r²SCAN gives an O atom (bonded to 1 In, 1 Ga and 2 Zn; 3.35 Å from the defect) at an O vacancy with one H 2.4 Å away (charge -1; as H on metal; the missing O was bonded to 2 In, 1 Ga and 1 Zn; the metals nearest to the vacant site are In at 1.7 Å, Ga at 1.9 Å, Zn at 2.3 Å, In at 2.6 Å and Zn at 3.4 Å) in amorphous In-Ga-Zn-O (In:Ga:Zn = 1:3:6) (remark: not checked against measurements; a learned potential made the glass; it may ionize in a larger cell; metals trap two of the electrons, and in HSE06 such forms are almost never as stable as charge +1; without the cell's charged background, about 0.2 eV higher per unit of positive charge; with the core hole its sign may differ) an initial-state contribution to the O 1s binding energy shift from the average over O atoms in the defect-free film of -0.18 eV and an O 1s binding energy shift without final-state effects, relative to the same atom in the absence of the defect of -0.01 eV.

r2SCAN+rVV10 predicts that P42/nmc-phase ZrO2 with 3.12% Sr cation substitution, charge-compensated by vacancies on 1.56% of O sites, plus uncompensated vacancies on another 1.56% of O sites (zero stress, one Zr31SrO62 special quasirandom structure (SQS)) (remark: this method missed its lab check) has a mean strain-clamped static permittivity, electronic plus ionic of 50.5, a lowest principal clamped static permittivity ε^S of 21.4, a middle principal static relative permittivity at fixed strain of 62.6 and a largest principal static relative permittivity ε^S of 67.6.